Calculated properties

1. CsAgTeS₃ (P2₁/c), point defect Cd_Ag, 1 of 4 replaced: TASK (remark: doubtful) net spin moment of the cell 1.016 μB
2. Cs₂PoCl₂Br₄ (I4/mmm), point defect Sb_Po, 1 of 4 replaced: r²SCAN net spin moment of the cell 1 μB, largest spin moment on one atom 0.185 μB
3. TiBr2, V substituting for Ti in a sheet, 25% V: PBEsol (remark: doubtful: the cell's symmetry or starting geometry may have kept it from a lower structure) net spin moment of the cell 3 μB, largest spin moment on one atom 2.173 μB
4. 4H-SnS₂, point defect Cu_Sn, 1 of 8 replaced: TASK net spin moment of the cell 1 μB, largest spin moment on one atom 0.275 μB
5. La₃CuSnS₇ (P6₃), point defect As_S (site 3 of 3), 1 of 28 replaced: r²SCAN net spin moment of the cell 1 μB, largest spin moment on one atom 0.269 μB
6. Ti₄RhCo (P4/mmm), neutral point defect Rh_Co, 24-atom host supercell: HISS (remark: doubtful) net spin moment of the cell 1.752 μB, largest spin moment on one atom 1.645 μB
7. MgCrO₄ (C2/m), point defect P_O (site 3 of 5), 1 of 32 replaced: r2SCAN+rVV10 net spin moment of the cell 3 μB, largest spin moment on one atom 0.813 μB
8. Mg₂FeCo₃ (R-3m), point defect Ga_Co, 1 of 12 replaced: HSE06 (remark: doubtful) net spin moment of the cell 31.81 μB
9. HfSnGe₂O₈ (Cmmm), point defect N_O (next to 2 Ge and 1 Hf), 1 of 32 replaced: BEEF-vdW net spin moment of the cell 0.999 μB, largest spin moment on one atom 0.596 μB
10. Ge₃N₄ (P31c), point defect Cu_Ge (site 2 of 2), 1 of 12 replaced: r²SCAN net spin moment of the cell 3 μB, largest spin moment on one atom 0.852 μB
11. rhombohedral graphite (C), point defect P_C, 1 of 64 replaced: rVV10 (remark: doubtful: the moment doesn't fit the electron count, so bands are partly filled on this k-mesh) net spin moment of the cell 0.555 μB, largest spin moment on one atom 0.039 μB
12. Cu2MnZrS4 (Fmm2), Zn substituting for Cu, 1 in 8: PBEsol (remark: doubtful) net spin moment of the cell 0.001 μB, largest spin moment on one atom 3.827 μB